Computed values

| Formula | Case | Functional | Remark | Result |
|---|---|---|---|---|
| Q³ α-cristobalite SiO$_{2}$(101) surface (4.9 SiOH nm⁻²) | band of the O-C stretch of CH3 bonded to O (mixed with the Si-O stretch of O bonded to C and Si; 3 modes per cell) at the reacting site after the step O-H* + Si(nPr)(OMe)3 → O-Si(OMe)3* + C3H8, cell covering 1.6 square nanometres | rev-vdW-DF2 | not checked against measurements; the product may have lower forms | infrared intensity I$_{⊥}$ (per cell, field perpendicular to the surface plane) 220 km/mol |
| (2×1) reconstruction of clean Si(001) | band of the antisymmetric Ge-H stretch of GeH3 bonded to Ge (2 modes per cell) at the reacting site after the step GeH4(g) → GeH3* + H* (at neighbouring atoms of two dimers in one row (bare Ge and bare Ge)), cell covering 2.4 square nanometres | rev-vdW-DF2 | not checked against measurements; the product may have lower forms | infrared intensity I$_{⊥}$ (per cell, field perpendicular to the surface plane) 13 km/mol |
| amorphous Si3N4 with 4.3 NH2 and 4.3 NH per nm² | band of the bend of NH bonded to Hf and Si (one mode per cell) at the reacting site after the step N-H* + Hf(NMe2)4 → N-Hf(NMe2)3* + HNMe2, 1.2 nm² cell | PBEsol | not checked against measurements; one small patch, and a learned potential made the glass; the product may have lower forms | infrared intensity I$_{⊥}$ (per cell, field perpendicular to the surface plane) 25 km/mol |
| clean Mo(110) | band of the bend of CH bonded to two C, Mo and Pt (mixed with the rock of CH3 bonded to C; bend of CH bonded to two C and three Mo; one mode per cell) at the reacting site after the step Pt(MeCp)Me3 → Pt(MeCp)Me2* + Me*, cell covering 1.1 square nanometres | r2SCAN+rVV10 | not checked against measurements; other bonds also changed, which the equation doesn't show; the product may have lower forms | infrared intensity I$_{⊥}$ (per cell, field perpendicular to the surface plane) 3.0 km/mol |
| hydroxylated α-Al2O3(0001), with 15.3 bridging OH per nm² | band of the bend of OH bonded to two Al and Ti (mixed with the bend of OH bonded to two Al; the 3rd highest in wavenumber of 4 such; one mode per cell) at the reacting site after the step O-SiMe3* + TiCl4 → O-TiCl3* + SiMe3Cl (earlier: SiMe3(NMe2) binds at O-H and loses NMe2 as HNMe2), 1.4 nm² cell | PBEsol | not checked against measurements; the product may have lower forms; rough, from few k-points | IR intensity per cell summed over both in-plane directions 180 km/mol |
| bare Ru(0001) | band of the umbrella of CH3 bonded to O (one mode per cell) at the reacting site before the step OMe* → O* + CH3* (earlier: OMe is adsorbed alone), 1.0 nm² cell | rev-vdW-DF2 | not checked against measurements | infrared intensity I$_{⊥}$ (per cell, field perpendicular to the surface plane) 0.6 km/mol |
| hydroxylated (001) face of monoclinic-phase HfO$_{2}$ with bridge-bonded OH at an areal density of 7.6 nm⁻² | band of the bend of OH bonded to two Hf (the lower in wavenumber of 2 such; 3 modes per cell) at the reacting site before the step O-H* + O-MoO2Cl* → (O)2MoO2* + HCl (earlier: MoO2Cl2 binds at O-H and loses Cl as HCl), cell covering 1.1 square nanometres | r2SCAN+rVV10 | not checked against measurements | infrared intensity I$_{⊥}$ (per cell, field perpendicular to the surface plane) 19 km/mol |
| AlN(10-10), with one OH on each top Al and one H on each top N | band of the O-H stretch of hydrogen-bonded OH bonded to Al and Hf (one mode per cell) at the reacting site after the step O-H* + HfCl4 → O-HfCl3* + HCl, 0.9 nm² cell | PBEsol | not checked against measurements; the product may have lower forms; rough, from few k-points | IR intensity per cell summed over both in-plane directions 1300 km/mol |